Simulation summary

pseudomorphic Zr overlayer on Ti(0001)
functional: GGA-PBEsol
remark: the same calculation in r2SCAN+rVV10 missed its lab check on wetting; the slab's magnetism may be an artefact; a layer relaxed to another structure in this method
formation energy per atom of monolayer 1 relative to the unstrained bulk metal (negative = wetting): 0.06 eV
layer 2 addition energy per atom, relative to the equilibrium bulk metal: 0.13 eV
Δγ = (E_ML/sub − E_sub − N E_bulk)/A: 0.13 J m⁻²
−E_ads per atom for the first monolayer, relative to free atoms (positive = bound): 6.73 eV
energy cost per atom of placing the first monolayer in the second layer, with the substrate's top layer above it: 0.28 eV

pseudomorphic Re overlayer on Pt(111)
functional: GGA-PBEsol
remark: the same calculation in r2SCAN+rVV10 missed its lab check on wetting
formation energy per atom of monolayer 1 relative to the unstrained bulk metal (negative = wetting): 0.55 eV
layer 2 addition energy per atom, relative to the equilibrium bulk metal: -0.38 eV
layer 3 addition energy per atom, relative to the equilibrium bulk metal: 0.08 eV
Δγ = (E_ML/sub − E_sub − N E_bulk)/A: 1.32 J m⁻²
−E_ads per atom for the first monolayer, relative to free atoms (positive = bound): 8.24 eV
energy cost per atom of placing the first monolayer in the second layer, with the substrate's top layer above it: -0.90 eV

pseudomorphic W on V(100)
functional: GGA-PBEsol
remark: the same calculation in r2SCAN+rVV10 missed its lab check on wetting
formation energy per atom of monolayer 1 relative to the unstrained bulk metal (negative = wetting): 0.64 eV
layer 2 addition energy per atom, relative to the equilibrium bulk metal: 0.31 eV
layer 3 addition energy per atom, relative to the equilibrium bulk metal: 0.27 eV
Δγ = (E_ML/sub − E_sub − N E_bulk)/A: 1.17 J m⁻²
−E_ads per atom for the first monolayer, relative to free atoms (positive = bound): 8.51 eV
energy cost per atom of placing the first monolayer in the second layer, with the substrate's top layer above it: -0.47 eV

coherent epitaxial W layer on clean TiC(100)
functional: rev-vdW-DF2
remark: the same calculation in r2SCAN+rVV10 missed its lab check on wetting
formation energy per atom of monolayer 1 relative to the unstrained bulk metal (negative = wetting): 1.54 eV
layer 2 addition energy per atom, relative to the equilibrium bulk metal: 0.00 eV
layer 3 addition energy per atom, relative to the equilibrium bulk metal: 0.34 eV
Δγ = (E_ML/sub − E_sub − N E_bulk)/A: 2.65 J m⁻²
−E_ads per atom for the first monolayer, relative to free atoms (positive = bound): 7.19 eV

pseudomorphic Re overlayer on Al(111)
functional: RPBE
remark: the same calculation in r2SCAN+rVV10 missed its lab check on wetting
formation energy per atom of monolayer 1 relative to the unstrained bulk metal (negative = wetting): 0.95 eV
layer 2 addition energy per atom, relative to the equilibrium bulk metal: -0.44 eV
layer 3 addition energy per atom, relative to the equilibrium bulk metal: 0.29 eV
Δγ = (E_ML/sub − E_sub − N E_bulk)/A: 2.13 J m⁻²
−E_ads per atom for the first monolayer, relative to free atoms (positive = bound): 6.09 eV
energy cost per atom of placing the first monolayer in the second layer, with the substrate's top layer above it: -0.97 eV

coherent epitaxial V layer on an fcc Co(100) substrate
functional: GGA-PBEsol
remark: the same calculation in r2SCAN+rVV10 missed its lab check on wetting
formation energy per atom of monolayer 1 relative to the unstrained bulk metal (negative = wetting): 0.04 eV
layer 2 addition energy per atom, relative to the equilibrium bulk metal: -0.14 eV
Δγ = (E_ML/sub − E_sub − N E_bulk)/A: 0.11 J m⁻²
energy cost per atom of placing the first monolayer in the second layer, with the substrate's top layer above it: -0.23 eV

pseudomorphic Re on bare ZrN(100)
functional: GGA-PBEsol
remark: the same calculation in r2SCAN+rVV10 missed its lab check on wetting
formation energy per atom of monolayer 1 relative to the unstrained bulk metal (negative = wetting): 2.85 eV
layer 2 addition energy per atom, relative to the equilibrium bulk metal: -1.00 eV
layer 3 addition energy per atom, relative to the equilibrium bulk metal: 0.60 eV
Δγ = (E_ML/sub − E_sub − N E_bulk)/A: 4.36 J m⁻²
−E_ads per atom for the first monolayer, relative to free atoms (positive = bound): 5.94 eV

pseudomorphic Mo overlayer on Al(111)
functional: rev-vdW-DF2
remark: the same calculation in r2SCAN+rVV10 missed its lab check on wetting
formation energy per atom of monolayer 1 relative to the unstrained bulk metal (negative = wetting): 1.03 eV
layer 2 addition energy per atom, relative to the equilibrium bulk metal: 0.08 eV
layer 3 addition energy per atom, relative to the equilibrium bulk metal: 0.34 eV
Δγ = (E_ML/sub − E_sub − N E_bulk)/A: 2.34 J m⁻²
−E_ads per atom for the first monolayer, relative to free atoms (positive = bound): 5.73 eV
energy cost per atom of placing the first monolayer in the second layer, with the substrate's top layer above it: -1.07 eV

pseudomorphic V overlayer on Nb(100)
functional: rev-vdW-DF2
remark: the same calculation in r2SCAN+rVV10 missed its lab check on wetting
formation energy per atom of monolayer 1 relative to the unstrained bulk metal (negative = wetting): 0.17 eV
layer 2 addition energy per atom, relative to the equilibrium bulk metal: 0.20 eV
layer 3 addition energy per atom, relative to the equilibrium bulk metal: 0.09 eV
Δγ = (E_ML/sub − E_sub − N E_bulk)/A: 0.25 J m⁻²
energy cost per atom of placing the first monolayer in the second layer, with the substrate's top layer above it: -0.10 eV

epitaxial Pt film lattice-matched in plane to single-layer WSe2
functional: GGA-PBEsol
remark: the same calculation in r2SCAN+rVV10 missed its lab check on wetting
formation energy per atom of monolayer 1 relative to the unstrained bulk metal (negative = wetting): 2.54 eV
layer 2 addition energy per atom, relative to the equilibrium bulk metal: 0.32 eV
layer 3 addition energy per atom, relative to the equilibrium bulk metal: 0.22 eV
Δγ = (E_ML/sub − E_sub − N E_bulk)/A: 4.39 J m⁻²

pseudomorphic Cu overlayer on Rh(110)
functional: r2SCAN+rVV10
remark: this method missed its lab check on wetting; the slab's magnetism may be an artefact
formation energy per atom of monolayer 1 relative to the unstrained bulk metal (negative = wetting): -0.34 eV
layer 2 addition energy per atom, relative to the equilibrium bulk metal: -0.03 eV
layer 3 addition energy per atom, relative to the equilibrium bulk metal: 0.07 eV
Δγ = (E_ML/sub − E_sub − N E_bulk)/A: -0.54 J m⁻²
−E_ads per atom for the first monolayer, relative to free atoms (positive = bound): 4.48 eV
energy cost per atom of placing the first monolayer in the second layer, with the substrate's top layer above it: 0.53 eV

pseudomorphic Au overlayer on Re(0001)
functional: r2SCAN+rVV10
remark: this method missed its lab check on wetting
formation energy per atom of monolayer 1 relative to the unstrained bulk metal (negative = wetting): -0.42 eV
layer 2 addition energy per atom, relative to the equilibrium bulk metal: -0.04 eV
layer 3 addition energy per atom, relative to the equilibrium bulk metal: 0.02 eV
Δγ = (E_ML/sub − E_sub − N E_bulk)/A: -1.02 J m⁻²
−E_ads per atom for the first monolayer, relative to free atoms (positive = bound): 4.24 eV
energy cost per atom of placing the first monolayer in the second layer, with the substrate's top layer above it: 1.64 eV